Computed values

Crystal  Symmetry  Theory  Total magnetic moment per atom [μB/atom]
TlNi2GeVO7  R-3, no. 148  r2SCAN+U  0.0